Calculated properties

Ba₂Pd₄SnGe₃ (No. 115) | DFT-r2SCAN | computed band gap in the presence of spin-orbit coupling: 0.00 eV
BaMn₂O₄(O₂)₂ (No. 70) | DFT-HSE06 | computed band-gap energy: 2.3 eV
Ti₂Ni₂AlBi (No. 122) | r²SCAN shifted to the HSE06 gap + SOC | n(E ⊥ c) at 589 nm: 4.71 | index of refraction for c-polarized light (589 nm): 4.26
La₂CoCu₃As₄ (No. 115) | DFT-r2SCAN | lanthanum 5d density of states at the Fermi energy per eV per lanthanum atom: 0.25 | lanthanum 4f density of states at the Fermi energy per eV per lanthanum atom: 0.10 | cobalt 3d density of states at the Fermi energy per eV per cobalt atom: 1.17 | copper 3d density of states at the Fermi energy per eV per copper atom: 0.095 | arsenic 4s density of states at the Fermi energy per eV per arsenic atom: 0.024 | arsenic 4p density of states at the Fermi energy per eV per arsenic atom: 0.27